DFT results

Ag$_{4}$BaTeSe$_{2}$ (P4/mmm), element: Ba
functional: PET-MAD, harmonic (on a structure that the potential relaxed and DFT didn't)
lowest Γ-point optical phonon frequency from a machine-learned potential (negative if imaginary): 39 cm^-1
highest Γ-point phonon frequency without LO-TO splitting (machine-learning potential): 162 cm^-1
MLIP-predicted frequency of the softest cell-doubling mode (negative for an unstable mode): 19 cm^-1
frequency of the most unstable phonon mode with a machine-learned interatomic potential (negative, or 0 if all modes are stable): 0 cm^-1
highest phonon frequency from a machine-learned interatomic potential: 162 cm^-1
average phonon frequency from a machine-learning interatomic potential: 85 cm^-1

NiAs-type TiAs (P63/mmc)
functional: PET-MAD, harmonic (on a structure that the potential relaxed and DFT didn't)
lowest Γ-point optical phonon frequency from a machine-learned potential (negative if imaginary): 187 cm^-1
highest Γ-point phonon frequency without LO-TO splitting (machine-learning potential): 266 cm^-1
MLIP-predicted frequency of the softest cell-doubling mode (negative for an unstable mode): 107 cm^-1
frequency of the most unstable phonon mode with a machine-learned interatomic potential (negative, or 0 if all modes are stable): 0 cm^-1
highest phonon frequency from a machine-learned interatomic potential: 271 cm^-1
average phonon frequency from a machine-learning interatomic potential: 191 cm^-1